Relaxed structures from a DFT study of interstitial Zn at the Sb core of the 30° Shockley partial in GaSb (F-43m)

They can include metastable forms and reference structures, such as a clean host or a free molecule. Learned potentials proposed many of the starting structures, and made any amorphous part.

The defect in the dipole's cell (Ga288Sb288Zn, charge -2), relaxed in r2SCAN:
577
Lattice="23.1983 -21.2788 1.0439 21.9976 21.2788 -0.9209 0 0 17.3492" pbc="T T T"
Sb 13.522 10.179 -0.393
Ga 31.08 11.08 -0.307
Sb 18.605 6.633 -0.192
Sb 26.135 6.626 -0.163
Ga 21.115 7.51 -0.157
Ga 28.629 7.51 -0.222
Sb 21.092 10.167 -0.172
Sb 28.598 10.163 -0.224
Ga 23.597 11.048 -0.167
Ga 16.045 11.054 -0.246
Sb 16.076 13.718 -0.22
Ga 26.107 14.594 -0.16
Sb 23.716 3.084 -0.074
Ga 18.672 3.976 -0.113
Ga 26.207 3.973 -0.105
Sb 23.605 13.706 -0.13
Ga 18.597 14.596 -0.142
Sb 18.663 17.253 -0.052
Sb 26.143 17.251 -0.081
Ga 23.842 0.431 0.049
Ga 21.182 18.151 -0.024
Ga 16.383 0.451 0.106
Sb 13.894 -0.463 0.16
Ga 14.016 -3.123 0.314
Ga 29.07 -3.098 0.256
Sb 34.234 -3.877 0.425
Ga 11.579 -6.721 0.546
Ga 34.216 -6.562 0.53
Sb 11.555 -4.074 0.533
Sb 9.074 -7.562 0.649
Ga 6.644 -3.135 0.775
Ga 36.776 -3.04 0.934
Sb 6.783 -0.467 0.928
Zn 10.716 -0.764 1.019
Ga 4.317 0.458 1.04
Sb 44.587 -0.462 1.174
Ga 42.115 0.445 1.24
Sb 4.567 3.112 1.28
Ga 7.108 3.994 1.342
Sb 36.938 -0.392 1.404
Sb 7.182 6.653 1.455
Ga 37.316 4.053 1.617
Sb 37.356 6.691 1.655
Ga 9.72 7.502 1.673
Ga 12.259 11.099 1.748
Sb 12.339 3.05 1.838
Sb 34.831 3.219 1.82
Ga 32.362 7.565 1.797
Sb 32.344 10.204 1.828
Sb 14.806 6.626 1.868
Sb 29.89 6.635 1.934
Sb 17.314 10.172 1.935
Ga 14.859 3.962 1.977
Ga 29.95 3.98 2
Sb 22.379 6.624 2.018
Ga 17.325 7.511 1.963
Ga 24.879 7.505 2.007
Sb 24.848 10.159 1.997
Ga 27.345 11.041 1.956
Ga 19.828 11.051 1.994
Sb 19.846 13.711 2.029
Sb 27.339 13.693 1.994
Ga 22.355 14.597 2.048
Sb 32.523 -0.437 2.118
Sb 19.951 3.089 2.075
Sb 27.468 3.087 2.064
Ga 22.45 3.971 2.083
Sb 22.409 17.254 2.136
Ga 24.915 18.156 2.114
Sb 25.139 -0.457 2.208
Ga 20.113 0.44 2.232
Ga 27.629 0.433 2.161
Ga 22.761 -17.271 2.333
Sb 17.631 -0.456 2.281
Sb 20.258 -18.17 2.373
Sb 22.833 -14.616 2.419
Ga 25.345 -13.728 2.427
Ga 22.837 -6.645 2.434
Sb 22.777 -3.992 2.366
Ga 17.754 -3.109 2.395
Ga 25.279 -3.109 2.369
Ga 12.688 0.474 2.41
Ga 17.85 -13.712 2.49
Sb 17.858 -11.063 2.518
Sb 25.372 -11.071 2.459
Ga 20.356 -10.18 2.467
Ga 27.888 -10.191 2.505
Sb 20.335 -7.528 2.453
Sb 27.883 -7.531 2.482
Ga 15.322 -6.663 2.536
Sb 15.27 -4.01 2.48
Sb 30.358 -3.98 2.466
Ga 32.866 -3.054 2.524
Ga 12.852 -10.22 2.648
Ga 30.398 -6.64 2.564
Sb 32.947 -11.097 2.667
Sb 12.841 -7.579 2.686
Sb 35.483 -7.5 2.733
Ga 34.811 0.705 2.653
Ga 7.834 -6.706 2.846
Ga 10.316 -3.209 2.78
Sb 7.832 -4.062 2.921
Ga 38.014 -6.653 2.981
Sb 38.071 -3.992 3.074
Ga 8.024 0.468 3.113
Ga 40.616 -3.128 3.171
Sb 3.066 -0.455 3.195
Ga 0.587 0.451 3.262
Sb 40.888 -0.473 3.395
Ga 38.423 0.391 3.501
Sb 8.383 3.092 3.513
Sb 10.395 -0.619 3.566
Sb 38.537 3.081 3.727
Ga 36.113 7.56 3.841
Ga 10.96 3.887 3.934
Sb 10.987 6.576 3.878
Sb 13.52 10.179 3.945
Ga 33.627 4.17 3.981
Sb 33.592 6.777 3.977
Ga 13.508 7.499 4.009
Ga 31.094 11.045 4.027
Sb 18.604 6.628 4.146
Ga 28.635 7.513 4.111
Sb 28.6 10.162 4.112
Ga 16.041 11.06 4.093
Sb 16.065 13.727 4.122
Sb 16.168 3.079 4.181
Sb 31.211 3.091 4.151
Ga 18.674 3.973 4.226
Ga 26.208 3.967 4.229
Sb 26.143 6.621 4.171
Ga 21.113 7.508 4.18
Sb 21.09 10.165 4.164
Ga 23.595 11.048 4.17
Sb 23.603 13.704 4.205
Ga 18.588 14.598 4.202
Ga 26.104 14.593 4.178
Ga 31.28 0.408 4.298
Sb 23.719 3.084 4.26
Sb 26.143 17.25 4.259
Sb 18.644 17.256 4.299
Ga 21.162 18.153 4.319
Sb 21.401 -0.454 4.394
Sb 28.812 -0.457 4.383
Ga 23.886 0.433 4.37
Sb 23.99 -18.166 4.493
Ga 26.512 -17.268 4.502
Ga 21.515 -3.106 4.526
Ga 16.396 0.439 4.452
Ga 19.018 -17.276 4.562
Sb 19.084 -14.619 4.638
Sb 26.595 -14.611 4.595
Ga 21.584 -13.729 4.597
Sb 21.603 -11.072 4.63
Ga 24.11 -10.188 4.626
Sb 24.095 -7.532 4.61
Ga 26.605 -6.654 4.637
Ga 19.082 -6.648 4.624
Sb 19.024 -3.997 4.56
Sb 26.549 -3.999 4.559
Ga 29.055 -3.102 4.6
Sb 13.932 -0.497 4.571
Ga 29.12 -13.73 4.664
Sb 29.159 -11.065 4.687
Ga 16.609 -10.186 4.698
Sb 16.59 -7.538 4.69
Ga 14.031 -3.153 4.666
Sb 14.121 -11.086 4.788
Ga 31.685 -10.18 4.812
Sb 31.702 -7.503 4.756
Sb 34.251 -3.88 4.759
Ga 11.589 -6.746 4.888
Ga 34.222 -6.564 4.863
Sb 11.579 -4.11 4.903
Sb 9.085 -7.59 4.988
Ga 6.639 -3.121 5.124
Ga 36.816 -3.083 5.249
Ga 34.898 0.698 5.166
Sb 6.767 -0.453 5.269
Ga 4.306 0.465 5.381
Sb 44.518 -0.458 5.539
Ga 42.037 0.445 5.624
Sb 4.563 3.116 5.619
Sb 37.182 -0.463 5.686
Ga 7.108 3.988 5.682
Sb 7.182 6.649 5.795
Ga 37.343 4.056 5.911
Sb 37.366 6.691 5.984
Ga 9.72 7.5 6.011
Sb 34.874 3.196 6.069
Ga 12.257 11.098 6.086
Sb 12.328 3.01 6.163
Sb 14.802 6.611 6.203
Ga 32.355 7.569 6.183
Sb 32.345 10.202 6.19
Ga 14.844 3.942 6.31
Ga 29.941 3.982 6.299
Sb 29.883 6.635 6.274
Ga 17.319 7.504 6.298
Ga 24.881 7.502 6.34
Sb 17.312 10.166 6.269
Sb 24.845 10.155 6.333
Ga 19.827 11.045 6.33
Ga 27.342 11.031 6.293
Sb 27.331 13.68 6.331
Sb 32.746 -0.38 6.399
Sb 19.962 3.088 6.41
Sb 27.46 3.086 6.404
Ga 22.457 3.971 6.421
Sb 22.382 6.624 6.353
Sb 19.846 13.702 6.362
Ga 22.353 14.591 6.383
Ga 24.904 18.153 6.445
Ga 27.582 0.432 6.544
Sb 22.403 17.248 6.467
Sb 17.696 -0.464 6.594
Sb 25.107 -0.461 6.572
Ga 20.163 0.441 6.556
Sb 20.241 -18.169 6.717
Ga 22.748 -17.269 6.677
Sb 22.774 -3.994 6.707
Ga 17.778 -3.116 6.729
Ga 25.274 -3.112 6.709
Ga 12.601 0.41 6.737
Sb 22.826 -14.612 6.759
Ga 17.857 -13.71 6.821
Ga 25.338 -13.722 6.766
Sb 25.372 -11.064 6.797
Ga 20.357 -10.181 6.806
Ga 27.89 -10.182 6.846
Sb 20.335 -7.529 6.795
Sb 27.891 -7.52 6.819
Ga 22.835 -6.647 6.775
Sb 15.302 -4.031 6.817
Sb 30.38 -3.958 6.798
Ga 32.894 -3.015 6.846
Sb 17.86 -11.063 6.856
Ga 15.339 -6.681 6.873
Ga 30.411 -6.623 6.897
Sb 32.944 -11.099 7.007
Ga 12.865 -10.263 6.979
Sb 12.871 -7.635 6.999
Sb 35.476 -7.501 7.075
Ga 10.322 -3.279 7.12
Ga 7.824 -6.723 7.172
Ga 38.004 -6.65 7.332
Sb 7.823 -4.085 7.255
Sb 38.048 -3.987 7.441
Ga 40.588 -3.116 7.521
Sb 3.044 -0.457 7.514
Ga 7.929 0.469 7.491
Ga 0.586 0.457 7.579
Sb 10.301 -0.679 7.707
Sb 40.763 -0.451 7.785
Ga 38.278 0.484 7.937
Sb 8.385 3.081 7.853
Sb 38.505 3.143 8.082
Sb 10.987 6.569 8.213
Ga 36.118 7.539 8.184
Ga 10.976 3.877 8.26
Ga 33.641 4.003 8.293
Sb 33.628 6.658 8.304
Ga 13.507 7.497 8.341
Sb 13.52 10.176 8.28
Sb 28.597 10.153 8.449
Ga 16.043 11.051 8.427
Ga 31.079 11.063 8.364
Ga 31.407 0.476 8.545
Sb 16.181 3.081 8.508
Sb 31.176 3.118 8.478
Sb 18.61 6.632 8.48
Sb 26.135 6.623 8.511
Ga 21.118 7.51 8.516
Ga 28.628 7.502 8.452
Sb 21.09 10.165 8.502
Ga 23.595 11.045 8.507
Sb 16.072 13.716 8.454
Sb 23.597 13.701 8.543
Ga 18.592 14.593 8.532
Ga 26.096 14.587 8.512
Sb 23.719 3.082 8.601
Ga 18.681 3.978 8.558
Ga 26.208 3.971 8.569
Sb 26.124 17.242 8.591
Sb 18.653 17.251 8.623
Sb 28.915 -0.448 8.684
Ga 16.47 0.446 8.744
Ga 23.857 0.431 8.729
Ga 21.169 18.15 8.652
Sb 23.992 -18.162 8.829
Ga 26.512 -17.26 8.839
Sb 14.029 -0.494 8.813
Sb 21.379 -0.456 8.754
Ga 19.011 -17.27 8.908
Sb 26.594 -14.605 8.932
Ga 21.579 -13.725 8.939
Sb 24.1 -7.527 8.949
Sb 19.024 -4.001 8.906
Sb 26.557 -3.988 8.895
Ga 21.514 -3.108 8.869
Ga 29.068 -3.098 8.931
Sb 19.077 -14.613 8.981
Ga 29.122 -13.733 9.002
Sb 21.603 -11.069 8.971
Sb 29.158 -11.067 9.026
Ga 16.604 -10.199 9.04
Ga 24.11 -10.184 8.965
Sb 16.587 -7.55 9.037
Ga 19.078 -6.653 8.968
Ga 26.611 -6.645 8.973
Ga 14.046 -3.152 8.985
Sb 14.114 -11.101 9.14
Ga 31.683 -10.178 9.149
Sb 31.696 -7.5 9.095
Sb 34.232 -3.876 9.101
Ga 11.616 -6.834 9.185
Ga 34.215 -6.561 9.205
Sb 11.632 -4.222 9.177
Sb 9.083 -7.585 9.316
Ga 6.614 -3.133 9.446
Ga 36.775 -3.039 9.609
Sb 6.649 -0.459 9.607
Ga 4.211 0.478 9.719
Sb 44.555 -0.463 9.86
Ga 42.092 0.446 9.921
Sb 4.558 3.118 9.957
Ga 7.117 3.978 10.02
Sb 36.942 -0.391 10.08
Sb 7.18 6.642 10.135
Ga 37.316 4.052 10.3
Sb 37.356 6.69 10.344
Ga 9.719 7.499 10.345
Ga 12.258 11.097 10.421
Sb 12.37 3.037 10.492
Sb 34.831 3.219 10.498
Sb 14.814 6.63 10.535
Ga 32.363 7.56 10.472
Sb 32.346 10.197 10.502
Ga 14.871 3.969 10.636
Sb 29.889 6.632 10.61
Ga 17.33 7.514 10.633
Sb 17.315 10.174 10.609
Ga 27.344 11.036 10.627
Sb 10.361 -0.682 10.667
Sb 19.956 3.089 10.749
Sb 27.467 3.086 10.74
Ga 29.95 3.978 10.676
Sb 22.38 6.624 10.692
Ga 24.879 7.504 10.682
Sb 24.847 10.157 10.671
Ga 19.829 11.051 10.668
Sb 19.843 13.709 10.703
Sb 27.337 13.686 10.66
Ga 22.352 14.594 10.722
Sb 32.524 -0.435 10.794
Ga 27.628 0.433 10.842
Ga 22.452 3.971 10.758
Sb 22.399 17.25 10.81
Ga 24.902 18.15 10.784
Sb 25.138 -0.457 10.894
Ga 12.735 0.434 10.915
Ga 20.128 0.441 10.913
Sb 20.25 -18.169 11.05
Ga 22.751 -17.266 11.011
Sb 22.778 -3.991 11.048
Ga 25.279 -3.109 11.048
Sb 17.653 -0.458 10.953
Sb 22.828 -14.612 11.096
Ga 25.338 -13.723 11.105
Sb 25.369 -11.067 11.136
Ga 20.355 -10.18 11.146
Sb 20.336 -7.528 11.137
Ga 22.837 -6.645 11.114
Sb 30.356 -3.978 11.142
Ga 17.769 -3.111 11.069
Ga 17.849 -13.712 11.17
Sb 17.857 -11.064 11.201
Ga 27.885 -10.187 11.183
Sb 27.881 -7.528 11.158
Ga 15.329 -6.674 11.211
Ga 30.397 -6.638 11.239
Sb 15.292 -4.024 11.153
Ga 32.865 -3.052 11.2
Sb 32.945 -11.099 11.341
Ga 12.86 -10.245 11.33
Ga 10.339 -3.267 11.277
Ga 34.813 0.705 11.33
Sb 12.856 -7.612 11.358
Sb 35.481 -7.501 11.407
Ga 7.831 -6.715 11.503
Sb 7.844 -4.074 11.562
Ga 38.013 -6.654 11.657
Ga 8.101 0.445 11.668
Sb 38.068 -3.993 11.75
Ga 40.614 -3.13 11.849
Sb 3.018 -0.461 11.876
Ga 0.552 0.454 11.947
Sb 40.885 -0.475 12.081
Ga 38.421 0.389 12.184
Sb 8.428 3.065 12.175
Sb 38.536 3.078 12.408
Sb 10.995 6.578 12.546
Ga 36.11 7.572 12.531
Ga 10.997 3.889 12.582
Sb 13.522 10.181 12.618
Ga 33.627 4.173 12.658
Sb 33.591 6.78 12.656
Ga 13.515 7.502 12.677
Ga 31.095 11.05 12.697
Sb 16.167 3.089 12.846
Sb 31.212 3.093 12.827
Sb 18.606 6.631 12.818
Sb 26.143 6.622 12.846
Ga 28.636 7.515 12.785
Sb 21.092 10.166 12.838
Sb 28.6 10.165 12.784
Ga 23.597 11.048 12.844
Ga 16.043 11.062 12.767
Sb 16.066 13.728 12.797
Ga 26.109 14.592 12.845
Sb 23.717 3.084 12.937
Ga 18.675 3.975 12.898
Ga 26.207 3.967 12.905
Ga 21.114 7.509 12.853
Sb 23.607 13.705 12.878
Ga 18.589 14.597 12.878
Sb 26.151 17.249 12.919
Ga 31.282 0.411 12.975
Sb 18.646 17.255 12.976
Ga 21.165 18.151 12.998
Sb 13.881 -0.488 13.14
Sb 21.386 -0.452 13.088
Sb 28.814 -0.456 13.061
Ga 16.353 0.446 13.083
Ga 23.875 0.433 13.056
Sb 23.986 -18.164 13.168
Ga 19.015 -17.276 13.241
Ga 26.508 -17.264 13.177
Sb 19.019 -3.992 13.245
Sb 26.55 -3.997 13.237
Ga 21.512 -3.104 13.207
Sb 19.084 -14.619 13.317
Sb 26.592 -14.608 13.271
Ga 21.583 -13.728 13.276
Ga 29.119 -13.73 13.338
Sb 21.603 -11.072 13.309
Ga 24.109 -10.187 13.304
Sb 24.096 -7.532 13.289
Ga 26.605 -6.652 13.314
Ga 19.077 -6.644 13.306
Ga 14.026 -3.137 13.312
Ga 29.055 -3.101 13.277
Sb 29.158 -11.065 13.36
Ga 16.605 -10.18 13.38
Sb 16.583 -7.533 13.376
Sb 31.702 -7.503 13.43
Sb 34.25 -3.88 13.434
Sb 14.114 -11.07 13.489
Ga 31.685 -10.181 13.486
Ga 11.571 -6.699 13.506
Ga 34.222 -6.565 13.538
Sb 11.557 -4.052 13.478
Sb 9.082 -7.584 13.65
Ga 6.653 -3.135 13.767
Ga 34.898 0.699 13.844
Ga 36.815 -3.085 13.926
Sb 6.839 -0.467 13.854
Ga 4.359 0.457 13.991
Sb 44.52 -0.461 14.234
Ga 42.04 0.443 14.311
Sb 4.578 3.109 14.28
Ga 7.125 3.973 14.337
Sb 37.179 -0.465 14.366
Sb 7.189 6.639 14.459
Ga 37.342 4.058 14.589
Sb 34.874 3.197 14.746
Sb 37.366 6.694 14.665
Ga 9.724 7.498 14.681
Sb 12.346 3.059 14.834
Ga 12.258 11.098 14.761
Sb 14.811 6.632 14.878
Sb 29.884 6.643 14.95
Ga 32.356 7.581 14.859
Sb 17.317 10.174 14.944
Sb 32.341 10.218 14.866
Ga 14.861 3.971 14.978
Ga 29.942 3.987 14.975
Sb 22.378 6.623 15.028
Ga 17.329 7.514 14.972
Ga 24.879 7.502 15.015
Sb 24.845 10.155 15.007
Ga 27.342 11.033 14.967
Ga 19.832 11.05 15.005
Sb 19.854 13.708 15.038
Sb 27.331 13.682 15.002
Sb 32.747 -0.38 15.075
Sb 19.951 3.089 15.087
Sb 27.461 3.089 15.08
Ga 22.45 3.968 15.097
Ga 22.363 14.596 15.057
Sb 22.422 17.253 15.141
Ga 24.93 18.157 15.114
Sb 25.107 -0.46 15.25
Ga 20.101 0.439 15.235
Ga 27.582 0.435 15.22
Sb 17.608 -0.451 15.273
Ga 12.659 0.462 15.286
Sb 20.243 -18.17 15.392
Ga 22.75 -17.271 15.353
Sb 22.828 -14.615 15.435
Ga 25.339 -13.723 15.444
Sb 22.772 -3.993 15.386
Ga 17.751 -3.102 15.404
Ga 25.273 -3.111 15.386
Ga 17.856 -13.707 15.499
Sb 17.859 -11.06 15.535
Sb 25.373 -11.066 15.473
Ga 20.356 -10.179 15.483
Ga 27.89 -10.181 15.519
Sb 20.333 -7.527 15.473
Sb 27.893 -7.52 15.493
Ga 15.316 -6.656 15.548
Ga 22.834 -6.645 15.452
Sb 15.268 -4.005 15.489
Sb 30.382 -3.958 15.472
Ga 32.895 -3.015 15.521
Ga 30.412 -6.623 15.572
Sb 32.946 -11.1 15.679
Ga 12.843 -10.189 15.662
Sb 12.822 -7.54 15.677
Sb 35.477 -7.501 15.749
Ga 10.309 -3.28 15.694
Ga 7.823 -6.723 15.839
Sb 7.82 -4.085 15.914
Sb 10.325 -0.65 15.874
Ga 38.005 -6.65 16.008
Sb 38.05 -3.987 16.116
Ga 7.955 0.488 16.093
Ga 40.59 -3.118 16.198
Sb 3.127 -0.455 16.171
Ga 0.646 0.449 16.248
Sb 40.764 -0.454 16.467
Sb 8.387 3.091 16.524
Ga 38.279 0.483 16.614
Sb 38.508 3.14 16.755
Ga 10.97 3.883 16.935
Sb 10.989 6.574 16.889
Ga 36.111 7.56 16.853
Ga 33.641 4.008 16.967
Sb 33.627 6.665 16.978
Ga 13.509 7.5 17.019
Ga 31.409 0.478 17.219
Sb 16.163 3.09 17.188
Sb 31.177 3.121 17.152
Sb 21.357 -0.455 17.418
Sb 28.918 -0.448 17.356
Sb 24.005 -18.167 17.498
Ga 26.524 -17.271 17.507
Ga 21.502 -3.106 17.542
Ga 19.015 -17.271 17.582
Sb 26.601 -14.614 17.603
Ga 21.582 -13.727 17.613
Sb 21.606 -11.071 17.644
Ga 24.113 -10.185 17.64
Sb 24.102 -7.529 17.622
Ga 19.068 -6.646 17.639
Ga 26.613 -6.646 17.647
Sb 19.008 -3.993 17.576
Sb 26.56 -3.989 17.569
Sb 19.08 -14.614 17.654
Ga 29.126 -13.736 17.667
Sb 29.161 -11.069 17.695
Ga 16.598 -10.188 17.713
Sb 16.573 -7.537 17.706
Sb 14.102 -11.072 17.805
Ga 31.685 -10.18 17.822
Sb 31.698 -7.502 17.769
